First-principles data

* HfIn₂MgO₆ (space group P3̄m1), under uniaxial strain of +2.25% in the [112̄0] direction: r2SCAN mean transverse strain -0.768 %
* NbAlCa₂O₆ (space group P4/mmm), in the Sr₂AlNbO₆ lattice: PBE computed smallest direct gap 1.765 eV
* RuRh2CoAl4 (space group P4mm), -1.5% biaxial strain in the (001) plane: PBEsol density of states within about 0.2 eV of the Fermi level 0.286 states/eV per atom, energy relative to the unstrained cell 7.147 meV/atom, mean in-plane stress, positive in tension -6.092 GPa
* HfZrN2 (space group R-3m), -2.25% biaxial strain in the (0001) plane: PET-OMAD-S (machine-learned potential) energy relative to the unstrained cell 13.97 meV/atom, mean in-plane stress, positive in tension -8.755 GPa